DFT results

* fluorite-type AuAl<sub>2</sub>, Sb replacing Al, site fraction 1/16: DFT-LDA electronic density of states near the Fermi level (within about 0.4 eV) 0.268 states/eV per atom